First-principles data

Task: estimate the revTPSS result for SrGe3Te4 (Pm).
Answer: absorption edge at α = 10 μm⁻¹ 1.048 eV, optical reflectivity at a wavelength of 589 nm 50.53 %, n(589 nm) 4.342, 589 nm extinction coefficient 2.564, n(193 nm) 1.152 and 193 nm extinction coefficient 1.993

Task: estimate the RS-DDH result for AlAsSiS (P3m1) (+1% biaxial strain in the (0001) plane, other dimensions held).
Answer: absorption edge at α = 10 μm⁻¹ 3.192 eV, optical reflectivity at a wavelength of 589 nm 23.92 %, n(589 nm) 2.914, 589 nm extinction coefficient 0.000, n(193 nm) 2.262 and 193 nm extinction coefficient 1.944

Q: What does evGW0@r²SCAN give for Tl4CdHgSi2Te8 (P-42m)?
A: The absorption edge at α = 10 μm⁻¹ is 2.056 eV, the optical reflectivity at a wavelength of 589 nm is 36.00 %, the n(589 nm) is 3.913, the n(193 nm) is 1.536 and the 193 nm extinction coefficient is 2.273.

Q: What does DFT (PBEsol) give for Na4Y2ScInS8 (C2/m) (under biaxial strain of +3% in the (100) plane, other dimensions fixed)?
A: The absorption edge at α = 10 μm⁻¹ is 2.532 eV, the optical reflectivity at a wavelength of 589 nm is 23.82 %, the n(589 nm) is 2.903, the 589 nm extinction coefficient is 0.100, the n(193 nm) is 2.028 and the 193 nm extinction coefficient is 1.776.

Q: What does r2SCAN meta-GGA give for CsPbI3 (Cmcm)?
A: The absorption edge at α = 10 μm⁻¹ is 2.973 eV, the optical reflectivity at a wavelength of 589 nm is 17.11 %, the n(589 nm) is 2.411, the 589 nm extinction coefficient is 0.000, the n(193 nm) is 1.818 and the 193 nm extinction coefficient is 0.625.
In the lab, CsPbI3 (phase not stated) shows a refractive index of 2.46 (at 435 nm).

Task: estimate the r2SCAN meta-GGA result for SrBi2O6 (P-31m) (+2% uniaxial strain parallel to [11-20]).
Answer: absorption edge at α = 10 μm⁻¹ 2.758 eV, optical reflectivity at a wavelength of 589 nm 16.49 %, n(589 nm) 2.363, 589 nm extinction coefficient 0.098, n(193 nm) 2.159 and 193 nm extinction coefficient 0.644

Task: estimate the DFT (PBEsol) result for Pb2ZnSn3S6 (C2/m) (same cell size and shape as Pb2CdSn3S6).
Answer: absorption edge at α = 10 μm⁻¹ 1.173 eV, optical reflectivity at a wavelength of 589 nm 48.75 %, n(589 nm) 4.808, 589 nm extinction coefficient 1.946, n(193 nm) 1.116 and 193 nm extinction coefficient 1.743

Task: estimate the Hartree-Fock result for Ag4C4N4Te3S (Pm) (+3% biaxial strain in the (001) plane).
Answer: absorption edge at α = 10 μm⁻¹ 9.006 eV, optical reflectivity at a wavelength of 589 nm 6.283 %, n(589 nm) 1.669, n(193 nm) 1.828 and 193 nm extinction coefficient 0.000

Task: estimate the r2SCAN meta-GGA result for K2NiF4-type Ba2SnO4 (-1% uniaxial strain parallel to [110]).
Answer: absorption edge at α = 10 μm⁻¹ 4.637 eV, optical reflectivity at a wavelength of 589 nm 11.84 %, n(589 nm) 2.049, 589 nm extinction coefficient 0.000, n(193 nm) 2.506 and 193 nm extinction coefficient 0.694

Task: estimate the DD-r²SCANH result for SO3 (P2_1/c) (shear strain of +6.75% between the [001] and [010] directions).
Answer: absorption edge at α = 10 μm⁻¹ 10.98 eV, optical reflectivity at a wavelength of 589 nm 4.606 %, n(589 nm) 1.547, 589 nm extinction coefficient 0.000, n(193 nm) 1.627 and 193 nm extinction coefficient 0.000

Task: estimate the MS1 result for YLuN2 (P-3m1) (at 8 GPa).
Answer: absorption edge at α = 10 μm⁻¹ 1.073 eV, optical reflectivity at a wavelength of 589 nm 26.39 %, n(589 nm) 2.829, n(193 nm) 2.456 and 193 nm extinction coefficient 1.034

Q: What does evGW0@r²SCAN give for La2PbI2 (R-3m) ((001) biaxial strain, ε = +1%)?
A: The absorption edge at α = 10 μm⁻¹ is 1.164 eV, the optical reflectivity at a wavelength of 589 nm is 29.08 %, the n(589 nm) is 2.719, the 589 nm extinction coefficient is 1.227, the n(193 nm) is 1.604 and the 193 nm extinction coefficient is 1.688.

Task: estimate the DFT (PBEsol) result for CsNa2CdF5 (Immm).
Answer: absorption edge at α = 10 μm⁻¹ 5.705 eV, optical reflectivity at a wavelength of 589 nm 4.479 %, n(589 nm) 1.537, 589 nm extinction coefficient 0.000, n(193 nm) 1.768 and 193 nm extinction coefficient 0.324

Q: What does HSE06 hybrid DFT give for high-pressure clinoenstatite (MgSiO3) (C2/c) (-1% biaxial strain in the (100) plane)?
A: The absorption edge at α = 10 μm⁻¹ is 8.213 eV, the optical reflectivity at a wavelength of 589 nm is 5.610 %, the n(589 nm) is 1.621, the 589 nm extinction coefficient is 0.000, the n(193 nm) is 1.762 and the 193 nm extinction coefficient is 0.000.
When unstrained MgSiO3 (enstatite) is measured, the refractive index is 1.65 (approximate average index).

Task: estimate the DFT (PBEsol) result for Ba2La2O5 (P2_1/c).
Answer: absorption edge at α = 10 μm⁻¹ 4.343 eV, optical reflectivity at a wavelength of 589 nm 15.43 %, n(589 nm) 2.294, 589 nm extinction coefficient 0.000, n(193 nm) 2.241 and 193 nm extinction coefficient 1.282

Task: estimate the DFT (PBEsol) result for CaBeZn2S4 (I-42m).
Answer: absorption edge at α = 10 μm⁻¹ 3.398 eV, optical reflectivity at a wavelength of 589 nm 20.73 %, n(589 nm) 2.672, 589 nm extinction coefficient 0.001, n(193 nm) 2.007 and 193 nm extinction coefficient 1.658

Task: estimate the DFT (PBEsol) result for foordite (SnNb2O6).
Answer: absorption edge at α = 10 μm⁻¹ 2.230 eV, optical reflectivity at a wavelength of 589 nm 26.07 %, n(589 nm) 3.018, 589 nm extinction coefficient 0.431, n(193 nm) 1.665 and 193 nm extinction coefficient 1.435

Q: What does TM give for SbTeBr (P3m1)?
A: The absorption edge at α = 10 μm⁻¹ is 1.768 eV, the optical reflectivity at a wavelength of 589 nm is 43.05 %, the n(589 nm) is 4.554, the 589 nm extinction coefficient is 1.066, the n(193 nm) is 0.636 and the 193 nm extinction coefficient is 1.379.

Q: What does SG4 give for BaCrO4 (Pnma)?
A: The absorption edge at α = 10 μm⁻¹ is 2.864 eV, the optical reflectivity at a wavelength of 589 nm is 18.17 %, the n(589 nm) is 2.486, the 589 nm extinction coefficient is 0.000, the n(193 nm) is 2.015 and the 193 nm extinction coefficient is 1.600.
Experiment gives it a refractive index of 1.96 (hashemite, at 589 nm, orthorhombic).

Q: What does rev-vdW-DF2 give for InB3N2P2 (Pmm2) ((010) biaxial strain, ε = +3%)?
A: The absorption edge at α = 10 μm⁻¹ is 0.928 eV, the optical reflectivity at a wavelength of 589 nm is 35.79 %, the n(589 nm) is 3.035, the 589 nm extinction coefficient is 1.620, the n(193 nm) is 3.086 and the 193 nm extinction coefficient is 2.240.

Task: estimate the evGW0@r²SCAN result for AgInTe2 (Pna2_1).
Answer: absorption edge at α = 10 μm⁻¹ 1.983 eV, optical reflectivity at a wavelength of 589 nm 32.71 %, n(589 nm) 3.525, 589 nm extinction coefficient 0.692, n(193 nm) 1.407 and 193 nm extinction coefficient 2.156
Experimentally, AgInTe2 (chalcopyrite, I-42d) has a refractive index of 3.4.

Task: estimate the rev-vdW-DF2 result for Ti2Zr2S7Se (P3m1) (same cell size and shape as Hf2Zr2S7Se).
Answer: absorption edge at α = 10 μm⁻¹ 1.224 eV, optical reflectivity at a wavelength of 589 nm 43.13 %, n(589 nm) 3.346, 589 nm extinction coefficient 2.155, n(193 nm) 1.371 and 193 nm extinction coefficient 1.712

Task: estimate the DFT (PBEsol) result for Mg3BN3 (P4/mmm) (+1% biaxial strain in the (001) plane).
Answer: absorption edge at α = 10 μm⁻¹ 3.248 eV, optical reflectivity at a wavelength of 589 nm 16.23 %, n(589 nm) 2.342, 589 nm extinction coefficient 0.114, n(193 nm) 2.316 and 193 nm extinction coefficient 1.033

Task: estimate the M08-HX result for ZnO (P3m1) ((0001) biaxial strain, ε = +2.4%).
Answer: absorption edge at α = 10 μm⁻¹ 5.917 eV, optical reflectivity at a wavelength of 589 nm 7.017 %, n(589 nm) 1.721, 589 nm extinction coefficient 0.000, n(193 nm) 1.940 and 193 nm extinction coefficient 0.326
Measurements on unstrained ZnO (zincite, P63mc) find a refractive index of 2.013 (at 589 nm).

Q: What does HSE06 hybrid DFT give for Ba2BiSbO6 (R-3) (+1% biaxial strain in the (0001) plane)?
A: The absorption edge at α = 10 μm⁻¹ is 3.954 eV, the optical reflectivity at a wavelength of 589 nm is 13.31 %, the n(589 nm) is 2.149, the 589 nm extinction coefficient is 0.000, the n(193 nm) is 1.934 and the 193 nm extinction coefficient is 0.828.

Task: estimate the TASK result for In5Ga3N8 (C222).
Answer: absorption edge at α = 10 μm⁻¹ 3.689 eV, optical reflectivity at a wavelength of 589 nm 22.78 %, n(589 nm) 2.825, 589 nm extinction coefficient 0.051, n(193 nm) 2.844 and 193 nm extinction coefficient 1.979

Q: What does DFT (PBEsol) give for Ga2ZrO5 (Cmcm)?
A: The absorption edge at α = 10 μm⁻¹ is 4.590 eV, the optical reflectivity at a wavelength of 589 nm is 13.26 %, the n(589 nm) is 2.146, the 589 nm extinction coefficient is 0.000, the n(193 nm) is 2.087 and the 193 nm extinction coefficient is 0.941.

Task: estimate the evGW0@r²SCAN result for Ca3CdO4 (Pmmm).
Answer: absorption edge at α = 10 μm⁻¹ 5.348 eV, optical reflectivity at a wavelength of 589 nm 9.568 %, n(589 nm) 1.896, 589 nm extinction coefficient 0.000, n(193 nm) 2.220 and 193 nm extinction coefficient 0.427

Task: estimate the mBJ result for Cd3HgS4 (R3m).
Answer: absorption edge at α = 10 μm⁻¹ 3.359 eV, optical reflectivity at a wavelength of 589 nm 17.04 %, n(589 nm) 2.368, 589 nm extinction coefficient 0.273, n(193 nm) 2.732 and 193 nm extinction coefficient 0.859

Task: estimate the QSGW result for Xe (Im-3m) (at p = 1.5 GPa).
Answer: absorption edge at α = 10 μm⁻¹ 10.39 eV, optical reflectivity at a wavelength of 589 nm 4.674 %, n(589 nm) 1.552, 589 nm extinction coefficient 0.000, n(193 nm) 1.667 and 193 nm extinction coefficient 0.000
In the lab, Xe (solid, Fm-3m) at ambient pressure shows a refractive index of 1.485 (at 589 nm, 80 K).

Q: What does DFT (PBEsol) give for MgZnSiO4 (Cm)?
A: The absorption edge at α = 10 μm⁻¹ is 4.366 eV, the optical reflectivity at a wavelength of 589 nm is 10.29 %, the n(589 nm) is 1.944, the 589 nm extinction coefficient is 0.000, the n(193 nm) is 2.032 and the 193 nm extinction coefficient is 0.436.

Q: What does r2SCAN meta-GGA give for Ca3In2O6 (I4/mmm) (at 12 GPa)?
A: The absorption edge at α = 10 μm⁻¹ is 4.778 eV, the optical reflectivity at a wavelength of 589 nm is 11.36 %, the n(589 nm) is 2.017, the 589 nm extinction coefficient is 0.000, the n(193 nm) is 2.462 and the 193 nm extinction coefficient is 0.667.